DFT results

1. gas-phase reaction PH2(vinyl) → PH3 + C2H2: ωB97M(2)//PBE0-D3(BJ) (remark: not checked against measurements) ΔH‡_298K for a single step 325.0 kJ/mol
2. gas-phase reaction TeEt2 + H2O → TeEt(OH) + C2H6: ωB97M-V//PBE0-D3(BJ) (remark: not checked against measurements; the barrier from the reactants' complex may be much higher) one-step activation enthalpy at 298 K relative to the separated reactants 262.1 kJ/mol, apparent Gibbs free energy barrier of the single step at 298 K and 1 bar, relative to infinitely separated reactants 306 kJ/mol, apparent Gibbs free energy barrier of the single step at 500 K and 1 bar, relative to infinitely separated reactants 335 kJ/mol, apparent Gibbs free energy barrier of the single step at 700 K and 1 bar, relative to infinitely separated reactants 364 kJ/mol
3. gas-phase reaction CoCp2 + Si(OH)4 → Co(OSi(OH)3)Cp + CpH, second reactant: a molecular model of a silanol, in a model with no Si-H; surface modeled: silica: PW6B95-D3(BJ)//ωB97X-D3(BJ) (remark: not checked against measurements; part of the path wasn't followed, so the barrier may be higher) ΔH‡(298 K) relative to separated reactants on the doublet surface 90.6 kJ/mol
4. gas-phase reaction Sn(NMe2)2 → SnH(NMe2) + MeN=CH2: ωB97M(2)//PBE0-D3(BJ) (remark: not checked against measurements) ΔH‡_298K for a single step 145.2 kJ/mol
5. gas-phase reaction SbH2F → SbH + HF: PBE0-D3(BJ) (remark: not checked against measurements; the products need a change of spin) ΔH‡_298K for a single step 217.9 kJ/mol, STS − S_reactants at 298 K and 1 bar, single step 8 J/(mol K)
6. the gas-phase ligand exchange TaF5 + SiH(CH3)3 → TaHF4 + SiF(CH3)3: ωB97M-V//ωB97X-D3(BJ) (remark: not checked against measurements) enthalpy barrier at 298 K with respect to the free reactants on the singlet potential energy surface 40.8 kJ/mol
7. the gas-phase protolysis Rh(C2H4)2(acac) + HCl → Rh(C2H4)2Cl + Hacac, Hacac: acetylacetone (enol), acac: acetylacetonate: ωB97M-V//ωB97X-D3(BJ) (remark: this method missed its lab check on activation energies; the saddle lies below the separated products) enthalpy barrier at 298 K with respect to the free reactants on the singlet potential energy surface 22.5 kJ/mol
8. the gas-phase silylation AlF3 + SiHCl3 → Al(SiCl3)F2 + HF: PW6B95-D3(BJ)//ωB97X-D3(BJ) (remark: not checked against measurements; the saddle lies below the separated products) enthalpy barrier at 298 K with respect to the free reactants on the singlet potential energy surface 158.1 kJ/mol
9. gas-phase reaction TiEt(OMe)3 → TiH(OMe)3 + C2H4: CCSD(T)//PBE0-D3(BJ) (remark: not checked against measurements) ΔH‡_298K for a single step 152.4 kJ/mol
10. gas-phase reaction GaH2(iBu) → GaH + isobutane: r2SCAN-D4//PBE0-D3(BJ) (remark: not checked against measurements) ΔH‡_298K for a single step 239.6 kJ/mol
11. the gas-phase reaction ZrCl3(NEtMe) → ZrHCl3 + MeN=CHMe: ωB97M-V//PBE0-D3(BJ) (remark: not checked against measurements; the saddle lies below the separated products) ΔH‡_298K for a single step 165.5 kJ/mol, activation Gibbs energy ΔG‡ at 298 K and 1 bar for a single step 169 kJ/mol, activation Gibbs energy ΔG‡ at 500 K and 1 bar for a single step 170 kJ/mol, activation Gibbs energy ΔG‡ at 700 K and 1 bar for a single step 171 kJ/mol
12. gas-phase reaction W((CH3)3CN)2(N(CH3)2)2 → WH((CH3)3CN)2(N(CH3)2) + CH3NCH2: optB88-vdW//PBE0-D3(BJ) (remark: the same calculation in ωB97M-V missed its lab check on main-group barriers) activation enthalpy ΔH‡ at 298 K, one step 188.4 kJ/mol
13. gas-phase formation of SiCl3I and AlClI2 from SiCl4 and AlI3 via ligand exchange: PBE0-D3(BJ)//ωB97X-D3(BJ) (remark: not checked against measurements) enthalpy barrier at 298 K with respect to the free reactants on the singlet potential energy surface 60.8 kJ/mol
14. gas-phase reaction CrCp2 + HF → CrCpF + CpH: ωB97M(2)//PBE0-D3(BJ) (remark: not checked against measurements; a ground state's spin is unsure; the products need a change of spin; the barrier from the reactants' complex may be much higher) one-step activation enthalpy at 298 K relative to the separated reactants 117.4 kJ/mol
15. the gas-phase protolysis In(CH3)3 + HCOOH → In(HCOO)(CH3)2 + CH4: PW6B95-D3(BJ)//ωB97X-D3(BJ) (remark: the same calculation in ωB97M-V missed its lab check on activation energies) enthalpy barrier at 298 K with respect to the free reactants on the singlet potential energy surface -23.4 kJ/mol
16. the gas-phase reaction Al(CH3CH(CH2)CH3)2(CH2CHCH2) → Al(CH3CH(CH2)CH3)(CH2CHCH2)(CH3) + CH3CHCH2: ωB97M(2)//PBE0-D3(BJ) (remark: the same calculation in ωB97M-V missed its lab check on main-group barriers; a bond opens before this saddle, over an unknown barrier) activation enthalpy ΔH‡ at 298 K, one step 152.8 kJ/mol
17. gas-phase reaction BiH2(NCO) → BiH + HNCO: CCSD(T)//PBE0-D3(BJ) (remark: not checked against measurements; the products need a change of spin) ΔH‡_298K for a single step 153.4 kJ/mol
18. gas-phase reaction Nb((CH3)3CN)(N(CH3)2)3 → NbH((CH3)3CN)(N(CH3)2)2 + CH3NCH2: r2SCAN+rVV10//PBE0-D3(BJ) (remark: the same calculation in ωB97M-V missed its lab check on main-group barriers; the saddle lies below the separated products) activation enthalpy ΔH‡ at 298 K, one step 171.8 kJ/mol
19. the gas-phase oxidative addition RhCl(PF3) + SiH2Cl2 → Rh(SiH2Cl)Cl2(PF3): ωB97M-V//ωB97X-D3(BJ) (remark: this method missed its lab check on activation energies) transition-state enthalpy relative to the separated reactants at 298 K for the triplet pathway 30.0 kJ/mol
20. gas-phase reaction GeEt2 → GeHEt + C2H4: ωB97M-V//PBE0-D3(BJ) (remark: not checked against measurements; the saddle lies below the separated products) ΔH‡_298K for a single step 73.8 kJ/mol, activation Gibbs energy ΔG‡ at 298 K and 1 bar for a single step 78 kJ/mol, activation Gibbs energy ΔG‡ at 500 K and 1 bar for a single step 79 kJ/mol, activation Gibbs energy ΔG‡ at 700 K and 1 bar for a single step 81 kJ/mol
21. the gas-phase reaction AlH3 + NH3 → AlH2(NH2) + H2: PBE0-D3(BJ) (remark: not checked against measurements; the barrier from the reactants' complex may be much higher) one-step activation enthalpy at 298 K relative to the separated reactants -10.7 kJ/mol, S(TS) − ΣS(separated reactants) at 298 K and 1 bar, one step -133 J/(mol K)
22. gas-phase reaction WHCl4 → WCl3 + HCl: ωB97M(2)//PBE0-D3(BJ) (remark: not checked against measurements; the products need a change of spin) ΔH‡_298K for a single step 178.4 kJ/mol
23. gas-phase reaction WCl5 + SiF(OSiH3)3 → WCl4F + SiCl(OSiH3)3, second reactant: a molecular model of a fluoride; surface modeled: silica: PBE0-D3(BJ)//ωB97X-D3(BJ) (remark: not checked against measurements; strong spin-orbit coupling is left out) ΔH‡(298 K) relative to separated reactants on the doublet surface 70.4 kJ/mol
24. gas-phase reaction Al(CH3CH(CH3)O)(CH3)2 → Al(CH3)3 + CH3CHO: PBE0-D3(BJ) (remark: the same calculation in ωB97M-V missed its lab check on main-group barriers; the saddle lies below the separated products) activation enthalpy ΔH‡ at 298 K, one step 155.3 kJ/mol, transition-state entropy relative to reactants at 298 K and 1 bar, one step -11 J/(mol K)